compound  space group  functional  average DOS within approximately ±0.2 eV of the Fermi level [states/eV per atom]
LaPdNiP2  I-4m2  r2SCAN-L  0.370